Formula, Space group, Case, Method, Remark, ν at 50% cumulative κL [THz], MFP below which phonons contribute 50% of the lattice thermal conductivity [nm]
tetragonal rutile tin(IV) oxide, -, "P dopant on an O site (P_O), RTA at 300 K, 1×10²⁰ cm⁻³ defects in the +3 charge state, P displaced on relaxation into an interstitial–vacancy-like pair, without phonon–carrier scattering", r²SCAN + T-matrix and Boltzmann transport, this method missed its lab check on dopants that give free carriers; the defect's scattering is probably a little low, 2.5, 27
hexagonal gallium mononitride, -, "W dopant on a Ga site (W_Ga), RTA at 300 K, q = +1, S = 2/2, n_def = 1×10²⁰ cm⁻³, without phonon–carrier scattering", HSE06 (partly with r²SCAN force constants) + T-matrix and Boltzmann transport, "the same calculation in r2SCAN missed its lab check on dopants that give free carriers; the defect's scattering is probably a little low; leaves out scattering by the defect's spin or reorientation; from a small supercell, whose images affect the defect strongly", 2.1, 200
bixbyite diindium trioxide, "Ia-3, #206", "Fe dopant on an In site (Fe_In), In(S₆) site, +1 charge state, 4 unpaired electrons, without free-carrier scattering, defect density 1×10^20 cm^-3, at 300 K, relaxation-time approx.", r²SCAN + T-matrix and Boltzmann transport, this method missed its lab check on dopants that give free carriers; the defect's scattering is probably a little low; leaves out scattering by the defect's spin or reorientation; the change in the bonds probably reaches beyond the atoms calculated, 1.4, 130
3C-SiC, F-43m, "interstitial Co, charge -1, no free-carrier scattering, 1e20 defects/cm³, 300 K, relaxation-time approximation", r²SCAN + T-matrix and Boltzmann transport, this method missed its lab check on dopants that give free carriers; the defect's scattering is probably a little low; may not be converged in the phonon mesh, 2.3, 1700